At the r²SCAN on r²SCAN+rVV10 geometries level, a substrate-free ZrO2 film 6 cation layers thick, cut parallel to the (101) plane of the tetragonal P42/nmc crystal (indices referred to a 3.6 × 3.6 × 5.2 Å cell, clean surfaces, 2 Dy substituting for Zr and 1 O vacancy per 45 Å² surface cell, dopants in the top cation layer) (remark: the same calculation in r2SCAN+rVV10 missed its lab check; the doped film is only metastable with the dopants in the middle) shows a segregation energy from the film's middle (negative if favorable) of -0.505 eV per Dy.

According to LDA on r²SCAN+rVV10 geometries, a free-standing (101) film of 6 cation layers cut from tetragonal (P42/nmc) Hf0.5Zr0.5O2 (indexed on a 3.6 × 3.6 × 5.2 Å cell, Hf and Zr in alternate planes, bare, doped with 2 Dy for Hf and 1 O vacancy per 45 Å² cell, dopants in the second cation layer) (remark: the same calculation in r2SCAN+rVV10 missed its lab check; the doped film is only metastable with the dopants in the middle; includes a rearrangement of a face with the dopants in the middle) has a segregation energy from the film's middle (negative if favorable) of -0.503 eV per Dy.